Calculated properties

| formula | functional | remark | computed gap with tail states [eV] |
|---|---|---|---|
| amorphous HfAl2O5 | HSE06 on r²SCAN+rVV10 cells | a learned potential made the glass | 5.89 |